Calculated properties

With PBEsol on rescaled r2SCAN geometries, we obtain for S at a vacancy trap on the Ir sublattice of iridium monosilicide [Pnma, no. 62] (S with 4 Si and 1 Ir neighbors, incl. vacancy formation, μ_S from H₂S with H₂ released, μ_Ir from pure Ir) (remark: not checked against measurements) a solution energy E_sol excluding zero-point energy of 2.40 eV and an impurity solution energy after r2SCAN zero-point correction of 2.32 eV. Calculations on I at a vacancy trap on the Pt sublattice of platinum dialuminide [Fm-3m, no. 225] (Pt vacancy creation plus I insertion beside 8 Al, chemical potentials set by I2 gas and pure platinum) with r2SCAN+rVV10 on rescaled r2SCAN geometries (remark: not checked against measurements) yield a solution energy E_sol excluding zero-point energy of 3.21 eV and an impurity solution energy after r2SCAN zero-point correction of 3.23 eV.